Simulation summary

compound  space group  functional  result
monoclinic Ni3PtGe4  #6  PBE  formation energy -0.3 eV/atom
tetragonal CdGeTe2  #140  rev-vdW-DF2  V/N 28 Å³/atom